* second intermediate in the aqueous cleavage of the B-O bond of B(OH)F-OSi(OH)3 (a cluster model of borosilicate glass) by water (helped by H3PO4), 3 further explicit waters, etchant at 1 mol/L, associative path; at this point: adduct: ωB97M-V/SMD//B3LYP-D4 B-O Wiberg bond order (bond to the leaving group) 0.72, intrinsic atomic orbital charge on the central B 0.95 e, intrinsic atomic orbital charge on the leaving O -0.89 e
* second intermediate in the aqueous cleavage of the B-O bond of B(OH)2-OB(OH)2 (a cluster model of B2O3) by water, 3 further explicit waters, in pure water, associative path; at this point: adduct: ωB97M-V/SMD//B3LYP-D4 B-O Wiberg bond order (bond to the leaving group) 0.70, intrinsic atomic orbital charge on the central B 0.90 e, intrinsic atomic orbital charge on the leaving O -0.75 e
* first transition state in the aqueous cleavage of the B-O bond of B(OH)F-OSi(OH)3 (a cluster model of borosilicate glass) by water, 3 further explicit waters, in pure water, associative path; at this point: B-O forms: ωB97M-V/SMD//B3LYP-D4 B-O Wiberg bond order (bond to the leaving group) 0.92, intrinsic atomic orbital charge on the central B 1.00 e, intrinsic atomic orbital charge on the leaving O -0.88 e, B-O Wiberg bond order (forming bond) 0.21
* the intermediate in the aqueous cleavage of the B-O bond of B(OH)2-OSi(OH)3 (a cluster model of borosilicate glass) by F⁻, 3 further explicit waters, etchant at 1 mol/L, associative path; at this point: adduct: ωB97M-V/SMD//B3LYP-D4 B-O Wiberg bond order (bond to the leaving group) 0.79, intrinsic atomic orbital charge on the central B 0.94 e, intrinsic atomic orbital charge on the leaving O -0.92 e, B-F Wiberg bond order (new bond) 0.68
* first transition state in the aqueous cleavage of the B-O bond of BF2-OSi(OH)3 (a cluster model of borosilicate glass) by HF, 3 further explicit waters, etchant at 1 mol/L, associative path; at this point: B-F forms and H transfer: ωB97M-V/SMD//B3LYP-D4 B-O Wiberg bond order (bond to the leaving group) 1, intrinsic atomic orbital charge on the central B 1.11 e, intrinsic atomic orbital charge on the leaving O -0.88 e, B-F Wiberg bond order (forming bond) 0.15
* the second transition state in the aqueous cleavage of the B-O bond of B(OH)2-OPO(OH)2 (a cluster model of borophosphosilicate glass) by F⁻, 3 further explicit waters, etchant at 1 mol/L, associative path; at this point: B-O breaks: ωB97M-V/SMD//B3LYP-D4 B-O Wiberg bond order (bond to the leaving group) 0.24, intrinsic atomic orbital charge on the central B 0.99 e, intrinsic atomic orbital charge on the leaving O -0.99 e
* second intermediate in the aqueous cleavage of the B-O bond of BF2-OSi(OH)3 (a cluster model of borosilicate glass) by F⁻, 3 further explicit waters, etchant at 1 mol/L, associative path; at this point: adduct: ωB97M-V/SMD//B3LYP-D4 B-O Wiberg bond order (bond to the leaving group) 0.56, intrinsic atomic orbital charge on the central B 1.02 e, intrinsic atomic orbital charge on the leaving O -0.78 e
* first transition state in the aqueous cleavage of the B-O bond of [B(OH)3-OH]⁻ by H2O2 (keeping its O-O bond), 3 further explicit waters, etchant at 1 mol/L, dissociative path; at this point: B-O breaks and H transfer: ωB97M-V/SMD//B3LYP-D4 B-O Wiberg bond order (bond to the leaving group) 0.27, intrinsic atomic orbital charge on the central B 0.93 e, intrinsic atomic orbital charge on the leaving O -0.74 e
* third transition state in the aqueous cleavage of the B-O bond of B(OH)2-OPO(OH)2 (a cluster model of borophosphosilicate glass) by water (helped by H3PO4), 3 further explicit waters, etchant at 1 mol/L, associative path; at this point: B-O breaks: ωB97M-V/SMD//B3LYP-D4 B-O Wiberg bond order (bond to the leaving group) 0.35, intrinsic atomic orbital charge on the central B 0.92 e, intrinsic atomic orbital charge on the leaving O -0.92 e